First-principles data

formula, symmetry, method, result
ZrMoZn6, P4/mmm, DFT (LDA), density of states N(E) averaged over approximately EF ± 0.2 eV 0.667 states/eV per atom
Ti2Cr, Cmcm, DFT (LDA), cell volume per atom 14 Å3/atom